When MoV5 (space group #164) (+1.2% biaxial strain in the (0001) plane) is calculated with HSE06, the volume is 13.5 Å³/atom.